Q: What does DFT-LDA give for osbornite (TiN)?
A: The N(E) within ~0.2 eV of E$_F$ is 0.422 states/eV per atom and the average v$_F$ is 7.051 10⁵ m/s.

Q: What does r2SCAN meta-GGA give for monoclinic SnSiO$_4$ (P2$_1$/c) (+2.4% biaxial strain in the (001) plane)?
A: The largest O–ligand distance in the first coordination shell is 2.094 Å and the relative change in the (001) interplanar spacing is -1.404 %.

Q: What does DFT (PBE) give for Ba2Pd7Hg3O14 (C2/m)?
A: The minimum first-shell distance around Hg is 2.037 Å and the largest Hg–ligand distance in the first coordination shell is 2.418 Å.

Task: estimate the DFT (PBEsol) result for orthorhombic Na$_4$Mg$_2$SeS$_3$ (Fmm2) (+3% uniaxial strain along [010]).
Answer: static ε$_r$ 7

Task: estimate the DFT (PBE) result for MnCo2Ge (Fm-3m).
Answer: magnetic moment per atom 1.3 Bohr magnetons per atom
In the lab, it shows a saturation moment per atom of 1.33 μB (bulk).

Q: What does DFT (PBEsol) give for a sheet of SiS2?
A: The directional harmonic mean hole mass ⟨1/m$_h$*⟩⁻¹ is 0.597 m₀ and the average in-plane Young's modulus of the sheet is 14.11 N/m.

Task: estimate the revTPSS result for orthorhombic palladium nickel boride PdNiB$_2$ (Pmn2$_1$) (remark: doubtful: it includes the strain energy of another functional's geometry).
Answer: E$_{form}$ -0.2 eV atom⁻¹

Q: What does DFT (PBEsol) give for cubic strontium calcium fluoride SrCa$_3$F$_8$ (Pm$\bar{3}$m) (+3% uniaxial strain along [111], other dimensions held)?
A: The static ε$_r$ is 9.

Task: estimate the DFT (PBEsol) result for cubic Ga$_3$SbN$_4$ (P$\bar{4}$3m).
Answer: volume 13 Å3/atom

Task: estimate the DFT (PBEsol) result for cubic potassium tin sulfide K$_4$SnS$_4$ (P$\bar{4}$3m).
Answer: lowest zone-centre optic mode frequency (negative when imaginary) 45.15 cm⁻¹, orientationally averaged electronic relative permittivity ε$_r$,∞ 3.702, static refractive index n(0) averaged over directions 1.924 and birefringence (n$_e$ − n$_o$) 0.000

Q: What does MACE-MPA-0 (machine-learned potential) give for tetragonal calcium copper oxide CaCu$_2$O$_2$ (I4$_1$/amd)?
A: The volume is 14 Å3/atom.

Task: estimate the DFT (PBEsol) result for tetragonal K$_2$Ca$_2$AsSb (P4mm).
Answer: volume 35 Å3/atom